{"formula": "a 3-atom Ti cluster on monolayer 1T-HfS2", "case": "unreacted with the surface", "xc": "rev-vdW-DF2", "remark": "the same calculation in r2SCAN+rVV10 missed its lab check", "energy of the heaped or upright form less the flat-lying form [eV]": 2.52}
{"formula": "6-atom Cu cluster on bare bixbyite In2O3(111)", "case": "non-reacted adsorption configuration", "xc": "rev-vdW-DF2", "remark": "the same calculation in r2SCAN+rVV10 missed its lab check", "energy of the heaped or upright form less the flat-lying form [eV]": -0.52}
{"formula": "a 3-atom Ag cluster on α-cristobalite SiO2(101) with 4.9 single silanols per nm²", "case": "unreacted with the surface", "xc": "rev-vdW-DF2", "remark": "the same calculation in r2SCAN+rVV10 missed its lab check; may include a change of the surface itself", "energy of the heaped or upright form less the flat-lying form [eV]": -0.05}
{"formula": "Al_4 on bare Ge(100)-p(2×2) featuring buckled surface dimers, no passivation", "case": "non-reacted adsorption configuration", "xc": "PBEsol", "remark": "the same calculation in r2SCAN+rVV10 missed its lab check; an atom lies within the surface", "energy of the heaped or upright form less the flat-lying form [eV]": 0.98}
{"formula": "Mo_5 cluster adsorbed on Al(111)", "case": "non-reacted adsorption configuration", "xc": "r2SCAN+rVV10", "remark": "this method missed its lab check; rests on an intact structure that is metastable against reacting with the surface", "energy of the heaped or upright form less the flat-lying form [eV]": 0.11}
{"formula": "Al5 cluster adsorbed on the bare (100) surface of distorted cubic TaN", "case": "non-reacted adsorption configuration", "xc": "RPBE", "remark": "the same calculation in r2SCAN+rVV10 missed its lab check; a larger cell may hold a lower, longer shape; a soft, vacancy-free slab, unlike the real crystal", "energy of the heaped or upright form less the flat-lying form [eV]": -0.09}
{"formula": "Ir_3 cluster on β-Si3N4(10-10) with 4.5 NH2 and 4.5 NH groups per nm²", "case": "non-reacted adsorption configuration", "xc": "r2SCAN+rVV10", "remark": "this method missed its lab check; may include a change of the surface itself; rests on an intact structure that is metastable against reacting with the surface", "energy of the heaped or upright form less the flat-lying form [eV]": 0.13}
{"formula": "α-Al2O3(0001)-supported Cu_4 cluster (bare support)", "case": "non-reacted adsorption configuration", "xc": "rev-vdW-DF2", "remark": "the same calculation in r2SCAN+rVV10 missed its lab check; the flat form isn't level", "energy of the heaped or upright form less the flat-lying form [eV]": 0.40}